DFT results

Zn4SeTe3 in P-43m, Sb substituting for Zn, 1 in 16 by DFT (LDA) -> computed largest Eg near the Fermi energy 1.004 eV, computed gap between the highest occupied and lowest unoccupied levels 0.000 eV
Y₂GeMoO₈ in No. 82, point defect La_Y (site 2 of 2), dopant: La, 10% by DFT-HSE06 -> computed largest Eg near the Fermi energy 3.937 eV, computed gap between the highest occupied and lowest unoccupied levels 3.937 eV
Ba4Sn3O10 in I4/mmm by DFT-HSE06 -> computed largest Eg near the Fermi energy 3.132 eV, computed gap between the highest occupied and lowest unoccupied levels 3.132 eV
CuTa₂O₆ in No. 44, point defect Ag_Cu, 1-in-4 replacement by DFT-HSE06 (remark: doubtful) -> computed largest Eg near the Fermi energy 2.551 eV; vs experiment: undoped CuTa2O6 (phase not stated): band gap 2.4 eV
Mo₄S₇Te in No. 8, neutral point defect Va_Mo (site 4 of 4), supercell size: 24 atoms by HSE06+D3(BJ) -> computed largest Eg near the Fermi energy 0.384 eV, computed gap between the highest occupied and lowest unoccupied levels 0.384 eV
Ag₂O₃ in No. 43, point defect In_Ag, dopant: In, 12.5% by DFT-HSE06 -> computed largest Eg near the Fermi energy 1.541 eV, computed gap between the highest occupied and lowest unoccupied levels 1.541 eV
Zr₃TiO₈ in No. 65, point defect Bi_Zr (site 1 of 2), 1-in-6 replacement by r²SCAN+D3(BJ)-ATM -> computed largest Eg near the Fermi energy 1.308 eV, computed gap between the highest occupied and lowest unoccupied levels 0.000 eV
chalcopyrite CuGaS2 in I-42d by DD-RSH-CAM -> computed largest Eg near the Fermi energy 2.603 eV, computed gap between the highest occupied and lowest unoccupied levels 2.603 eV; vs experiment: band gap 2.38 eV (chalcopyrite, 298 K)
Rb₂MgMnF₆ in No. 123, point defect Ca_Mg, 1-in-4 replacement by DD-r²SCANH (remark: not the ground state) -> computed largest Eg near the Fermi energy 8.391 eV, computed gap between the highest occupied and lowest unoccupied levels 8.391 eV, cell spin magnetic moment 20 μ_B, largest local spin magnetic moment μ_spin 4.485 μ_B
HgGa₂S₂Se₂ in No. 5, point defect Al_Hg, 1-in-5 replacement by DFT-HSE06 -> computed largest Eg near the Fermi energy 2.172 eV, computed gap between the highest occupied and lowest unoccupied levels 0.000 eV
Rb₃CrH₆ in No. 225 by DD-r²SCANH -> computed largest Eg near the Fermi energy 6.012 eV, computed gap between the highest occupied and lowest unoccupied levels 6.012 eV, largest local spin magnetic moment μ_spin 3.125 μ_B
HgZn₃Te₄ in No. 25 by DFT-HSE06 -> computed largest Eg near the Fermi energy 1.466 eV, computed gap between the highest occupied and lowest unoccupied levels 1.466 eV